DFT results

[r2SCAN+rVV10] amorphous Sn56Zn38Zr6 oxide (remark: a learned potential made the glass; this method failed its lab check; its conductivities tend to be low): Allen-Feldman thermal conductivity at 300 K = 0.842 W/(m K), thermal diffusivity at 300 K = 0.327 mm²/s
[r2SCAN+rVV10] amorphous Al62La29Si9 oxide (remark: a learned potential made the glass; this method failed its lab check; its conductivities tend to be low): Allen-Feldman thermal conductivity at 300 K = 0.894 W/(m K), thermal diffusivity at 300 K = 0.409 mm²/s
[r2SCAN+rVV10] amorphous SiBN:H (30 at.% Si, 15 at.% B, 40 at.% N and 15 at.% H, ρ = 2.541 g/cm³) (remark: a learned potential made the glass; this method failed its lab check; its conductivities tend to be low): Allen-Feldman thermal conductivity at 300 K = 1.05 W/(m K), thermal diffusivity at 300 K = 0.527 mm²/s
[r2SCAN+rVV10] amorphous Si29.1Li4.3B2.5O64.1 (remark: a learned potential made the glass; this method failed its lab check; its conductivities tend to be low): Allen-Feldman thermal conductivity at 300 K = 0.936 W/(m K), thermal diffusivity at 300 K = 0.535 mm²/s
[r2SCAN+rVV10] amorphous Ta17.8Lu11.5Al3.6O67.1 (remark: a learned potential made the glass; this method failed its lab check; its conductivities tend to be low): Allen-Feldman thermal conductivity at 300 K = 0.713 W/(m K), thermal diffusivity at 300 K = 0.302 mm²/s
[r2SCAN+rVV10] amorphous Si28.8Al10.7O34.5N26 (remark: a learned potential made the glass; this method failed its lab check; its conductivities tend to be low): Allen-Feldman thermal conductivity at 300 K = 1.22 W/(m K), thermal diffusivity at 300 K = 0.585 mm²/s
[r2SCAN+rVV10] amorphous germanium-selenium-sulfur (25 at.% Ge, 70 at.% Se and 5 at.% S) (remark: a learned potential made the glass; this method failed its lab check; its conductivities tend to be low): Allen-Feldman thermal conductivity at 300 K = 0.132 W/(m K), thermal diffusivity at 300 K = 0.107 mm²/s